DFT results

With SOGGA, we obtain for CsScSe2 (space group C2/c, monoclinic) a hole mass (harmonic mean over directions) of 1.302 m_e.
Calculations on La3CuZrS7 (space group P63, hexagonal) (biaxially strained by -2.4% in the (10-10) plane) with r2SCAN meta-GGA yield a hole mass (harmonic mean over directions) of 1.465 m_e, an energy relative to the unstrained cell of 7.431 meV/atom and a mean in-plane stress, positive in tension of -2.091 GPa.
Calculations on Ga2B2P3Sb (space group R3m, rhombohedral) (biaxially strained by +1.5% in the (0001) plane) with r2SCAN meta-GGA yield a hole mass (harmonic mean over directions) of 0.224 m_e, an energy relative to the unstrained cell of 5.557 meV/atom and a mean in-plane stress, positive in tension of 3.338 GPa.
Calculations on PbMgPF (space group P4/nmm, tetragonal) with r2SCAN+rVV10 yield a hole mass (harmonic mean over directions) of 5.525 m_e, an elastic constant C11 of 119.2 GPa, an elastic constant C12 of 34.57 GPa, an elastic constant C13 of 41.56 GPa and an elastic constant C33 of 76.09 GPa.
Calculations on Mg7S2Se2Te3 (space group R3m, rhombohedral) with GGA-PBEsol yield a hole mass (harmonic mean over directions) of 0.503 m_e.
With PBEsol+U, we obtain for NaBiTi2O6 (space group R3) (+2.4% biaxial strain in the (0001) plane) (remark: doubtful) a hole mass (harmonic mean over directions) of 2.247 m_e.
With DFT-LDA, we obtain for BeZn3Se4 (space group P-43m, cubic) (+1.5% uniaxial strain parallel to [001]) a hole mass (harmonic mean over directions) of 0.296 m_e.
With HSE06 hybrid DFT, we obtain for CsRbPtC2 (space group P3m1) (remark: doubtful) a hole mass (harmonic mean over directions) of 0.427 m_e.
Calculations on NaCuS (space group Pnma, orthorhombic) (with the lattice vectors of AgCuS) with GGA-PBEsol yield a hole mass (harmonic mean over directions) of 0.186 m_e.
Calculations on ZrGeO4 (space group P4/nbm) (-1% biaxial strain in the (001) plane) with HSE06 hybrid DFT (remark: doubtful) yield a hole mass (harmonic mean over directions) of 1.985 m_e.
Calculations on Zn2CdTe3 (space group Cmc21) with LAK yield a hole mass (harmonic mean over directions) of 0.285 m_e.
With GLLB-SC, we obtain for WSSe (space group P-6m2, hexagonal) (biaxially strained by +0.5% in the (0001) plane) a hole mass (harmonic mean over directions) of 0.728 m_e.
Calculations on C4H5N3O2 (space group P1) (+2% uniaxial strain along [010]) with SOGGA yield a hole mass (harmonic mean over directions) of 1.808 m_e.
With GLLB-SC, we obtain for CdZnTe2 (space group P-4m2) (+3% uniaxial strain along [110]) a hole mass (harmonic mean over directions) of 0.203 m_e.
With r2SCAN meta-GGA, we obtain for ilmenite-type calcium stannate (under +2.25% shear between [0001] and [1-100]) (remark: doubtful) a hole mass (harmonic mean over directions) of 2.203 m_e.
With r2SCAN+D3(BJ), we obtain for yttrium oxybromide (space group R-3m, rhombohedral) a hole mass (harmonic mean over directions) of 2.569 m_e, a shear modulus (Hill average) of 20.90 GPa, a Young's modulus (Hill average) of 53.58 GPa, an elastic constant C11 of 126.1 GPa and an elastic constant C12 of 43.42 GPa.
Calculations on KInP2S7 (space group C2, monoclinic) (at 1 gigapascals) with DFT-LDA (remark: doubtful) yield a hole mass (harmonic mean over directions) of 1.023 m_e.
Calculations on tristrontium aluminate (space group I4/mmm, tetragonal) (biaxially strained by +1.2% in the (100) plane) with DFT-LDA yield a hole mass (harmonic mean over directions) of 1.062 m_e.
With vdW-DF3-opt1, we obtain for tetragonal WO3 (space group P4/ncc) (+1.5% uniaxial strain along [001]) (remark: doubtful) a hole mass (harmonic mean over directions) of 1.839 m_e.
With LDA (VWN), we obtain for KRbLa2O4 (space group P-6m2, hexagonal) a hole mass (harmonic mean over directions) of 1.637 m_e.
With GGA-PBEsol, we obtain for Pb4GaTaO8 (space group Cmmm, orthorhombic) (at 6 gigapascals) a hole mass (harmonic mean over directions) of 0.412 m_e.
With PBEsol+D3, we obtain for carbon dioxide-III a hole mass (harmonic mean over directions) of 2.529 m_e.
Calculations on Al6As5Sb (space group P3m1) with r2SCAN meta-GGA yield a hole mass (harmonic mean over directions) of 0.300 m_e, a shear modulus (Hill average) of 42.27 GPa, a Young's modulus (Hill average) of 105.9 GPa, an elastic constant C11 of 134.9 GPa and an elastic constant C12 of 42.80 GPa.
With mTASK, we obtain for C20H24N4O10 (space group P-1, triclinic) (remark: doubtful) a hole mass (harmonic mean over directions) of 4.926 m_e.